Simulation summary

r²SCAN predicts that Ca2Ge3O8 (C2/m) has a root mean square displacement (RMSD) of Ca along the crystallographic a axis at 298 K of 0.069 angstrom, an rms vibrational amplitude of Ca in the b direction at 298 K of 0.073 angstrom, a √⟨u_c²⟩ of Ca at 298 K of 0.077 angstrom, a root mean square displacement (RMSD) of Ge along the crystallographic a axis at 298 K of 0.067 angstrom, an rms vibrational amplitude of Ge in the b direction at 298 K of 0.060 angstrom and a √⟨u_c²⟩ of Ge at 298 K of 0.058 angstrom.

HSE06 + spin-orbit coupling gives holes in orthorhombic BaYAgTeSe2 (Cmcm) a Seebeck coefficient α for a doping density of 1e+18/cm³ at 900 K of 592 μV K⁻¹, a Seebeck coefficient α for a doping density of 1e+19/cm³ at 900 K of 395 μV K⁻¹, a Seebeck coefficient α for a doping density of 1e+20/cm³ at 900 K of 209 μV K⁻¹ and a Seebeck coefficient α for a doping density of 1e+21/cm³ at 900 K of 71 μV K⁻¹.